First-principles data

| Formula | Space group | System | Theory | Result |
|---|---|---|---|---|
| Ga2In2As3Sb | P3m1, #156 | biaxially strained by +1% in the (0001) plane, cell otherwise fixed | DFT-PBEsol | energy difference ΔE with respect to the unstrained lattice 2.140 meV/atom; average of the two in-plane principal stresses (tension taken as positive) 1.245 GPa |
| SnAlAg | F-43m, #216 | lattice parameters set to PtAlSn values | DFT-PBEsol | lowest optical phonon frequency at Γ (imaginary shown as negative) 181.5 1/cm; electron-phonon coupling constant λ 0.556; electron mean free path λ (300 K) 9.204 nm |